hybrid DFT (HSE06) run on monoclinic BiSbTe3 (#10), P_Te, an ordered alloy, on the 2n site with 1 Sb + 2 Bi neighbours at a mean 3.04 Å finished: closest phosphorus–antimony distance, charge state -1 = 2.60 Å, displacement of P from the lattice site in charge state -1 = 0.19 Å